hafnium copper antimonide HfCu6Sb in P4/mmm
functional: DFT (LDA)
remark: doubtful: it includes the strain energy of another functional's geometry
E_form: 0.1 eV per atom

cesium cobalt bromide CsCoBr3 in Pm-3m
functional: WC
remark: not the ground state; doubtful: it includes the strain energy of another functional's geometry
E_form: -0.9 eV per atom